[r²SCAN with spin–orbit coupling] Na2LiAlF6 in P21/c, electrons: highest power factor over relaxation time (300 K) = 3.2 ×10¹⁰ W/(m K² s), highest power factor over relaxation time (600 K) = 9.0 ×10¹⁰ W/(m K² s), highest power factor over relaxation time (900 K) = 16 ×10¹⁰ W/(m K² s)
[r²SCAN with spin–orbit coupling] BaSrMgAs2 in Cmc21, electrons: highest power factor over relaxation time (300 K) = 4.6 ×10¹⁰ W/(m K² s), highest power factor over relaxation time (600 K) = 15 ×10¹⁰ W/(m K² s), highest power factor over relaxation time (900 K) = 29 ×10¹⁰ W/(m K² s)
[HSE06 with spin–orbit coupling] CaHgO₂ in R3̄m, mobile holes (h⁺): highest power factor over relaxation time (with a coefficient of at least 100 microvolt per K, 300 K) = 10 ×10¹⁰ W/(m K² s)
[HSE06 with spin–orbit coupling] NiP in Pbca, mobile holes (h⁺): highest power factor over relaxation time (600 K) = 0.066 ×10¹⁰ W/(m K² s), highest power factor over relaxation time (900 K) = 0.24 ×10¹⁰ W/(m K² s)